Simulation summary

tetragonal HfSiO4 (space group No. 141), B_Si–N_O center, charge -1, spin 1/2, about Cs symmetry, nucleus: Hf with 7 O at 2.11 to 2.36 Å and 1 N at 2.24 Å, 2.24 Å from the atom with the most spin; hybrid DFT (HSE06) (remark: the isotropic part lacks core polarization); A_iso(¹⁷⁷Hf): -20.6 MHz; ¹⁷⁷Hf anisotropic hyperfine parameter b (A∥ = a + 2b): -0.55 MHz
AlN, Y_Al–Zn_Al center, charge +1, spin 1, about C1 symmetry, nucleus: Y with 5 N at 2.14 to 2.86 Å, part of the defect, 2.18 Å from the atom with the most spin; r2SCAN on HSE06 geometries (remark: the isotropic part lacks core polarization); isotropic part of the ⁸⁹Y hyperfine tensor: -7.56 MHz; ⁸⁹Y uniaxial hyperfine constant (A∥ − a_iso)/2: -5.30 MHz
amorphous Ga2O3, O atom (bonded to 3 Ga; 2.79 Å from the defect) at an O vacancy (charge +2; the missing O was bonded to 3 Ga; nearest metals Ga at 1.9 Å, Ga at 2.2 Å, Ga at 2.9 Å, Ga at 3.0 Å and Ga at 3.2 Å); HSE06 on r2SCAN geometries (remark: such values missed their lab check; a learned potential made the glass; includes a lasting rearrangement of the glass); ¹⁷O quadrupolar coupling constant C_Q: 5.43 MHz
CH3-terminated α-cristobalite SiO2(101) (4.9 Si-CH3/nm²), surface Si atom (bonded to 3 O, and to O of the adsorbate; 2.3 Å below the adsorbate-free surface's top heavy atom) beside reacted RuO4 (turned into CH3O4Ru (with CH3 from the slab, on Si)), areal coverage of 0.61 per square nanometer; PBEsol ΔSCF on r2SCAN+rVV10 geometries (remark: its lab check passed, but had no case like this; other products may be lower); BE(Si 2p3/2) relative to E_vac of the surface prior to adsorption (single-line experimental calibration): 107.23 eV; Si 2p3/2 binding energy shift relative to the substrate peak: 0.01 eV
rutile SnO2 (space group No. 136), point defect W_Sn, charge +1, spin 1/2, about D2h symmetry, nucleus: O with 1 W at 1.99 Å and 2 Sn at 2.10 to 2.11 Å, 1.99 Å from the atom with the most spin, mean of 4 alike; r2SCAN on HSE06 geometries (remark: sensitive to the k-mesh); ¹⁷O nuclear quadrupole coupling e²Qq/h: 3.75 MHz; net spin within the atom's Voronoi cell: 0.033 electrons
zinc-blende BAs, As_B–H_i center, charge -1, C3v symmetry, local vibrational mode: the 2nd highest of 2, a bend or wag of H across its bond to As, 2-fold degenerate; HSE06 at r2SCAN's lattice; harmonic frequency calculated in the 64-atom host supercell with one k-point: 995 cm^-1
cubic ordered AlSb0.125As0.875 (space group No. 216), point defect Nb_Al, ordered alloy, 16e Wyckoff site, 4-fold As coordination, average bond length 2.48 Å; hybrid DFT (HSE06); emission FWHM at 300 K for electron capture in charge state +1: 0.22 eV
α-Al2O3 (space group No. 167), C_O–F_O center, charge +1, spin 1, about C1 symmetry, nucleus: Al with 5 O at 1.85 to 1.99 Å and 1 C at 1.97 Å, 1.97 Å from the atom with the most spin; DD-PBE0 on HSE06 geometries (remark: the ground state is unsure); ²⁷Al quadrupolar coupling constant: -7.77 MHz; net spin within the atom's Voronoi cell: 0.040 electrons
a-In-Zn-O (cation ratio In:Zn = 2:1), In atom (bonded to 5 O; to 6 O without the defect; 2.71 Å from the defect) at an O vacancy with one H 2.8 Å away (charge -1; as H on metal; the missing O was bonded to 3 In; the metals nearest to the vacant site are In at 1.4 Å, Zn at 2.0 Å, Zn at 2.4 Å, In at 2.5 Å and Zn at 3.2 Å); DFT (r2SCAN) (remark: such values missed their lab check, which had only other elements; a learned potential made the glass; the structure isn't a minimum in HSE06; it may ionize in a larger cell; metals trap two of the electrons, and in HSE06 such forms are almost never as stable as charge +1; the sign means little, as η is near 1); C_Q(¹¹⁵In): -231 MHz; ηQ: 0.98
amorphous In-Ga-Zn oxide (In:Ga:Zn = 2:3:1), O atom (bonded to 1 In, 2 Ga and 1 Zn; 3.40 Å from the defect) at interstitial H (charge +1; as a hydroxyl; nearest metals Ga at 2.6 Å, Ga at 2.6 Å, In at 2.7 Å, Zn at 2.8 Å and Ga at 2.8 Å); DFT (r2SCAN) (remark: not checked against measurements; a learned potential made the glass; includes a lasting rearrangement of the glass; without the cell's charged background, about 0.2 eV higher per unit of positive charge; with the core hole its sign may differ); initial-state ΔBE(O 1s) vs. the O mean in the defect-free film: 0.29 eV; O 1s BE shift (initial state only, same atom, defective minus pristine): -0.34 eV
amorphous oxide with a metal composition of In:Ga:Zn = 3:1:1, Zn atom (bonded to 4 O; 3.85 Å from the defect) at an O vacancy (charge 0; the missing O was bonded to 2 In and 2 Zn; nearest metals Zn at 1.6 Å, Zn at 1.8 Å, In at 1.8 Å, In at 2.5 Å and Zn at 3.7 Å); LAK on r2SCAN geometries (remark: such values missed their lab check; a learned potential made the glass; the sign means little, as η is near 1); C_Q (e²qQ/h) of ⁶⁷Zn: 21.4 MHz
Ca/Nb co-doped orthorhombic Pbcn HfO2 with 6.25% Ca and 12.5% Nb on the cation sites, unstressed, disorder represented by a single Hf26Nb4Ca2O64 quasirandom cell; DFT-PBEsol (remark: not checked against measurements); pseudocubic short-axis length: 4.936 Å; intermediate edge length of the pseudocubic cell: 5.171 Å; long-axis lattice parameter of the pseudocubic cell: 5.636 Å